Computed values

NaNb3O8 in Pmmn, Hf substituting for Nb (4-fold site), 1 in 12
functional: HSE06
substitution energy: 0.84 eV

MoMnFeGa in F-43m
functional: PBEsol
electronic density of states near the Fermi level (within about 0.2 eV): 0.324 states/eV per atom
average Fermi velocity: 2.615 10⁵ m/s
VRH shear modulus G: 115.9 GPa
modulus of elasticity (Hill average): 302.2 GPa
elastic stiffness coefficient c11: 393.3 GPa
elastic stiffness coefficient c12: 189.1 GPa

PtFeCa2Sr2O8 in Amm2, No. 38
functional: PBEsol
V/N: 12.8 Å³ per atom

NbY3O7 in C2221, No. 20
functional: r²SCAN
harmonic mean of the directional hole effective masses: 1.869 mₑ
VRH shear modulus G: 82.84 GPa
modulus of elasticity (Hill average): 209.1 GPa
ν_VRH: 0.262
polycrystalline longitudinal sound velocity: 6.930 km/s
v_t (polycrystal): 3.935 km/s
experimental value: NbY3O7 (Fm-3m): Young's modulus = 236 GPa

Ni2ErGe2 in I4/mmm, No. 139, (100) face, slab thickness = 4.0 Å
functional: PBEsol
nearest-neighbor distance averaged over all atoms: 2.383 Å
z_max − z_min of the slab's atomic positions: 2.631 Å
smallest interatomic separation: 2.305 Å

HfAg2S2Te in C2/m, No. 12
functional: HSE06
ρ: 6.279 g/cc
nearest-neighbor distance averaged over all atoms: 2.510 Å
cell parameter a: 20.07 Å
b lattice parameter: 3.972 Å
unit-cell parameter c: 7.793 Å
interaxial angle β in the conventional cell: 94.16 °

Cr3W2V in P4/mmm, No. 123
functional: MACE-MPA-0 (machine-learned potential)
VRH shear modulus G: 115.5 GPa
modulus of elasticity (Hill average): 311.2 GPa
elastic stiffness coefficient c11: 564.3 GPa
elastic stiffness coefficient c12: 222.9 GPa
elastic stiffness coefficient c13: 228.6 GPa
elastic stiffness coefficient c33: 554.3 GPa

Bi4Si3O12 in I-43d, No. 220, Pd substituting for Si, 1 of 6 replaced
functional: r²SCAN
M_tot per cell: 2 μB
maximum site-projected spin moment: 0.727 μB

CuMgAs in P3m1, No. 156, (11-20) face, slab thickness = 6.2 Å
functional: r2SCAN+D3(BJ)-ATM
γ_surf: 0.98 J/m2

ordered W0.5Mo0.5S0.5Se1.5 in P2/m, No. 10, two-dimensional structure, 1L nanosheet
functional: rVV10
ΔH_f: -0.54 eV per atom

SnZrMg2O6 in R3, No. 146, neutral Mg monovacancy (site 2 of 2), pure-element reservoirs, 40-atom supercell
functional: r²SCAN
E_form: 9.27 eV

AuPdCa2 in P21/m, No. 11, (010) face, slab thickness = 6.7 Å
functional: HSE06
work function: 3.15 eV

ordered Mg0.5Zn0.5Ga3 in P4/mmm, No. 123, Si substituting for Ga (next to 8 Ga, 2 Mg and 2 Zn), 1 of 24 replaced
functional: r²SCAN
cell parameter a: 4.096 Å
unit-cell parameter c: 8.266 Å
avg. dopant–NN distance (12 neighbors): 2.877 Å
relative change in mean atomic volume: -0.231 %

NiMnN2 in I-42d, No. 122
functional: MACE-MPA-0 (machine-learned potential)
V/N: 9.9 Å³ per atom

MnTiBa2Se6 in P-3m1, No. 164, (10-10) face, slab thickness = 12.0 Å
functional: HSE06
remark: not the ground state; doubtful
CBM depth below vacuum: 4.08 eV

Sc3NiAu2 in P-3m1, (10-10) surface, 12.1 Å film
functional: HSE06
work function: 3.34 eV

pyrite-type PdN2 in Pa-3
functional: r²SCAN
remark: doubtful
cell parameter a: 5.025 Å

chalcopyrite CuGaSe2 in I-42d, Ni substituting for Ga, 1 in 10
functional: r²SCAN
cell parameter a: 5.589 Å
unit-cell parameter c: 11.09 Å
avg. dopant–NN distance (4 neighbors): 2.358 Å
relative change in mean atomic volume: -0.758 %

ordered AlP0.5Sb0.5 in R3m, No. 160, neutral Al-on-Sb antisite defect (site 1 of 2), 72-atom simulation cell
functional: ωB97X
maximum site-projected spin moment: 0.218 μB

NaSO2 in P2/c, No. 13, (001) face, slab thickness = 8.6 Å
functional: LDA
remark: doubtful: it includes the strain energy of another functional's geometry
γ_surf: 0.65 J/m2

ordered Ba0.5Sr0.5ZrO3 in I-42m, No. 121, (100) face, slab thickness = 5.8 Å
functional: PBEsol
calculated E_g^dir: 3.830 eV

ordered Sn0.25Ge0.75 in R-3, No. 148, (11-20) face, slab thickness = 10.3 Å
functional: LDA
work function: 4.54 eV

Zn6AuCoPt8 in Cmmm, No. 65
functional: r²SCAN
magnetization M: 0.15 μB/atom

Al7Ga2W2 in C2/m, No. 12, (010) face, slab thickness = 4.1 Å
functional: PBEsol
γ_surf: 1.58 J/m2

Rh5NiPt4Co4 in Pm, No. 6
functional: PBEsol
Ni–neighbour distance averaged over the 12 closest atoms: 2.614 Å
Rh–neighbour distance averaged over the 12 closest atoms: 2.656 Å

Ta6Mo5Co in Immm, (001) surface, 20.2 Å film
functional: r2SCAN+rVV10
electronic density of states near the Fermi level (within about 0.2 eV): 0.667 states/eV per atom

K2CsAsO4 in I-42m, No. 121, (100) face, slab thickness = 9.6 Å
functional: PBEsol
E_vac − E_VBM: 5.33 eV

PbSn4In3Co4 in Amm2, No. 38
functional: HSE06
calculated band gap: 0.00 eV

ordered In0.25Al0.75Te in P63mc, No. 186, Bi substituting for Te (site 1 of 4), 1 of 24 replaced
functional: r2SCAN+D4
remark: doubtful: it includes the strain energy of another functional's geometry
substitution energy: 1.75 eV

NiZr4Ge in I422, No. 97
functional: r²SCAN
cell parameter a: 6.526 Å
unit-cell parameter c: 5.427 Å

Ag2BeGeSe4 in I-4, No. 82, Bi substituting for Se, 1 of 16 replaced
functional: RS-DDH
calculated largest energy gap near the Fermi level: 0.689 eV
calculated energy gap between occupied and unoccupied states: 0.689 eV
M_tot per cell: 1 μB
maximum site-projected spin moment: 0.210 μB

KInCl3 in R-3
functional: MACE-MPA-0 (machine-learned potential)
elastic stiffness coefficient c44: 6.80 GPa
ν_VRH: 0.336